DFT results

crystal; case; theory; remark; ground-state q_Bader(Ru) [e]; Bader charge of Ru with the core hole (hole charge included) [e]
clean (0001) surface of ruthenium; "surface Ru atom (bonded to H and 9 Ru; level with the adsorbate-free surface's top heavy atom; one of 7 alike) beside the adsorbed product of the step SiH2* → SiH* + H* (earlier: SiH4 dissociates at its bond to H, then the fragment gives H to the face), at a coverage of 0.99/nm²"; r²SCAN on r²SCAN+rVV10 geometries; "one H had left the Si atom beforehand, which the equation doesn't show; the product may have lower forms"; 0.03; -0.26